We ran HSE06 on an O vacancy near the amorphous SiO2/β-Ga2O3(010) interface (site 2.4 Å inside β-Ga2O3, measured from interface 1, coordinated by 4 Ga) (remark: one site in one model; a metastable level; this method missed its lab check; includes rebonding) and found that its vertical level above valence band of β-Ga2O3 (charge +1 to +2) is 1.53 eV, its energy gained by relaxing the defect in charge state +2 from the geometry of charge state +1 is 2.17 eV and its mass-weighted distortion ΔQ (+2/+1) is 11.7 amu^½ Å. We ran HSE06 on interstitial O near the amorphous Al2O3/β-Ga2O3(-201) interface (4.2 Å into the β-Ga2O3 from interface 1, bonded to 2 O at charge +2, bonded to 3 Ga at charge -2) (remark: one site in one model; its depth differs with its charge; this method missed its lab check; includes rebonding) and found that its vertical level above valence band of β-Ga2O3 (charge +1 to 0) is 3.34 eV, its energy gained by relaxing the defect in charge state 0 from the geometry of charge state +1 is 1.90 eV and its mass-weighted distortion ΔQ (+1/0) is 12.0 amu^½ Å.